ordered Sc0.875Ga0.125N (space group C2/m, #12), neutral V_Sc defect (site 2 of 4), 32-atom cell, from the pure elements
functional: r²SCAN
defect formation enthalpy ΔH_f: 10.1 eV

Hg5Cd2Te7 (space group I-4m2, #119), neutral V_Hg defect (site 3 of 3), 28-atom cell, from the pure elements
functional: GGA-PBEsol
defect formation enthalpy ΔH_f: 1.7 eV

Ni8HfY3 (space group R3m, #160), neutral V_Y defect (next to 12 Ni and 4 Y), 36-atom cell, from the pure elements
functional: BEEF-vdW
remark: doubtful: it includes the strain energy of another functional's geometry
defect formation enthalpy ΔH_f: -0.2 eV

Al3MoSc2 (space group R-3m, #166), neutral Sc_Al defect, 24-atom cell, from the pure elements
functional: GGA-PBEsol
defect formation enthalpy ΔH_f: 1.5 eV